DFT results

GGA-PBEsol gives orthorhombic MnCoP (space group Pnma) a near-Fermi-level density of states (DOS, window half-width ≈ 0.4 eV) of 0.540 states/eV per atom, a spin polarization around the Fermi energy of -15.51 % and a maximum atom-resolved spin moment of 2.579 Bohr magnetons. GGA-PBEsol gives the neutral O interstitial in tetragonal WGeSi (space group P4/nmm) (24-atom simulation cell) a near-Fermi-level density of states (DOS, window half-width ≈ 0.4 eV) of 0.334 states/eV per atom. r²SCAN gives a substitutional B impurity at the C site in rhombohedral TiZrCN (space group R3m) (1/7 substitution) a near-Fermi-level density of states (DOS, window half-width ≈ 0.4 eV) of 0.283 states/eV per atom. GGA-PBEsol gives monoclinic Ge3Si2C (space group Cm) a near-Fermi-level density of states (DOS, window half-width ≈ 0.4 eV) of 0.104 states/eV per atom.